* monoclinic Al5As3Se3 (Cm): the study of doping limits (r2SCAN+rVV10, against HSE06's band edges) p-type doping limit above the valence-band top 1.16 eV, n-type doping limit below the conduction-band bottom 0.01 eV